Computed values

When Ta3Nb4 (space group No. 139) ((001) biaxial strain, ε = -0.8%) is calculated with PET-OMAD-S (machine-learned potential), the lowest Γ-point phonon frequency excluding acoustic modes (imaginary reported as negative) is 38.31 cm-1. We ran MACE-MPA-0 (machine-learned potential) on Z-phase TaCrN (space group P4/nmm) (+1% biaxial strain in the (100) plane, other dimensions held) and found that its lowest Γ-point phonon frequency excluding acoustic modes (imaginary reported as negative) is 72.06 cm-1. We ran DFT-r2SCAN on Ba2GaNbO6 (space group No. 225) (+3% biaxial strain parallel to (111), zero out-of-plane strain) and found that its lowest Γ-point phonon frequency excluding acoustic modes (imaginary reported as negative) is 100.5 cm-1, its mean high-frequency relative permittivity is 4.765, its long-wavelength index of refraction (isotropic average) is 2.183 and its birefringence Δn (ne − no) is -0.017. When NaLi2BiI6 (space group No. 146) is calculated with PET-OMat-S (machine-learned potential), the lowest Γ-point phonon frequency excluding acoustic modes (imaginary reported as negative) is 34.39 cm-1. When ordered Ga0.25Al0.25In0.5Sb0.25As0.75 (space group No. 25) is calculated with DFT-PBEsol, the lowest Γ-point phonon frequency excluding acoustic modes (imaginary reported as negative) is 49.63 cm-1. When NbV2C (space group No. 63) is calculated with DFT-HSE06, the lowest Γ-point phonon frequency excluding acoustic modes (imaginary reported as negative) is 180.1 cm-1. When ordered Hg0.4Mg0.6S (space group No. 160) is calculated with PET-OMat-S (machine-learned potential), the lowest Γ-point phonon frequency excluding acoustic modes (imaginary reported as negative) is 22.67 cm-1. We ran BEEF-vdW on Na2CaCl4 (space group No. 65) and found that its lowest Γ-point phonon frequency excluding acoustic modes (imaginary reported as negative) is -73.12 cm-1. We ran DFT-PBEsol on Ti6AgAl (space group No. 187) and found that its lowest Γ-point phonon frequency excluding acoustic modes (imaginary reported as negative) is 103.0 cm-1. We ran DFT-PBEsol on ScNbO4 (space group P21/c) and found that its lowest Γ-point phonon frequency excluding acoustic modes (imaginary reported as negative) is -81.44 cm-1, its mean high-frequency relative permittivity is 5.887 and its long-wavelength index of refraction (isotropic average) is 2.426. We ran DFT-PBEsol on ordered Mg0.5Cd0.5S0.5Se0.5 (space group No. 156) (external pressure of 3 GPa) and found that its lowest Γ-point phonon frequency excluding acoustic modes (imaginary reported as negative) is 23.71 cm-1, its mean high-frequency relative permittivity is 5.474 and its long-wavelength index of refraction (isotropic average) is 2.340. We ran PET-MAD-S 1.6 (machine-learned potential) on WMo2C3 (space group No. 8) and found that its lowest Γ-point phonon frequency excluding acoustic modes (imaginary reported as negative) is 183.0 cm-1. We ran MACE-MPA-0 (machine-learned potential) on InB4NAs4 (space group No. 160) ((10-10) biaxial strain, ε = -1.2%) and found that its lowest Γ-point phonon frequency excluding acoustic modes (imaginary reported as negative) is 41.36 cm-1. We ran DFT-HSE06 on Mg2TiCd (space group No. 123) (remark: not the ground state) and found that its lowest Γ-point phonon frequency excluding acoustic modes (imaginary reported as negative) is 132.7 cm-1. When Y2Cu3Zn (space group No. 166) is calculated with DFT-PBEsol, the lowest Γ-point phonon frequency excluding acoustic modes (imaginary reported as negative) is 111.7 cm-1. We ran DFT-PBEsol on ScPdAgZn (space group F-43m) and found that its lowest Γ-point phonon frequency excluding acoustic modes (imaginary reported as negative) is 98.32 cm-1. When Ti2Ag3 (space group C2/m) is calculated with DFT-HSE06, the lowest Γ-point phonon frequency excluding acoustic modes (imaginary reported as negative) is 103.5 cm-1. We ran DFT-PBEsol on TiRuAl2 (space group F-43m) (+2.4% biaxial strain in the (001) plane) and found that its lowest Γ-point phonon frequency excluding acoustic modes (imaginary reported as negative) is 177.4 cm-1. We ran DFT-HSE06 on Y2AuGe (space group No. 38) and found that its lowest Γ-point phonon frequency excluding acoustic modes (imaginary reported as negative) is 87.21 cm-1. When Nb2Ru4Mo3 (space group No. 164) is calculated with DFT-PBEsol, the lowest Γ-point phonon frequency excluding acoustic modes (imaginary reported as negative) is 73.89 cm-1. We ran DFT-r2SCAN on Ag2CdSnS4 (space group Pm) (+1.5% uniaxial strain along [100]) and found that its lowest Γ-point phonon frequency excluding acoustic modes (imaginary reported as negative) is 24.51 cm-1. We ran DFT-r2SCAN on TiRu2RhAl2 (space group No. 65) (ε = +2.4% along [010], all other strain components zero) and found that its lowest Γ-point phonon frequency excluding acoustic modes (imaginary reported as negative) is 127.8 cm-1. We ran DFT-PBEsol on Zr3Ti3Ga2P (space group No. 189) and found that its lowest Γ-point phonon frequency excluding acoustic modes (imaginary reported as negative) is 129.8 cm-1, its phonon resistivity ρph perpendicular to c at T = 300 K is 84.22 uOhm cm, its c-axis electron-phonon resistivity at 300 K is 21.50 uOhm cm, its λe-ph is 0.220 and its average distance an electron travels between collisions at 300 K is 4.985 nm. When Mo3Ir (space group Pm-3n) (at 7.5 GPa) is calculated with MACE-MPA-0 (machine-learned potential), the lowest Γ-point phonon frequency excluding acoustic modes (imaginary reported as negative) is 27.56 cm-1. We ran PET-OMat-S (machine-learned potential) on PbSi2CGe2 (space group P3m1) (+3% biaxial strain in the (11-20) plane, other dimensions held) and found that its lowest Γ-point phonon frequency excluding acoustic modes (imaginary reported as negative) is 56.07 cm-1. When ScGeTe3 (space group P-31m) is calculated with HSE06+D3(BJ), the lowest Γ-point phonon frequency excluding acoustic modes (imaginary reported as negative) is 58.00 cm-1. We ran DFT-PBEsol on MgSc2Pd3 (space group No. 123) (external pressure of 5 GPa) and found that its lowest Γ-point phonon frequency excluding acoustic modes (imaginary reported as negative) is 91.14 cm-1. We ran Stillinger-Weber (force field) on Zn2HgSe2Te (space group Cm) (+2.25% shear strain between [100] and [010]) and found that its lowest Γ-point phonon frequency excluding acoustic modes (imaginary reported as negative) is 45.43 cm-1. We ran DFT-r2SCAN on Pb2HgSn3Se6 (space group C2/m) and found that its lowest Γ-point phonon frequency excluding acoustic modes (imaginary reported as negative) is -34.46 cm-1. When Ti4ZrRh (space group No. 123) is calculated with DFT-PBEsol, the lowest Γ-point phonon frequency excluding acoustic modes (imaginary reported as negative) is 91.70 cm-1, the phonon resistivity ρph perpendicular to c at T = 300 K is 32.09 uOhm cm, the c-axis electron-phonon resistivity at 300 K is 88.67 uOhm cm, the λe-ph is 0.589 and the average distance an electron travels between collisions at 300 K is 2.951 nm. When KBiSTe (space group No. 160) is calculated with DFT-PBEsol, the lowest Γ-point phonon frequency excluding acoustic modes (imaginary reported as negative) is 70.71 cm-1. We ran DFT-r2SCAN on Pb3Cd2SeTe4 (space group No. 166) and found that its lowest Γ-point phonon frequency excluding acoustic modes (imaginary reported as negative) is 18.32 cm-1.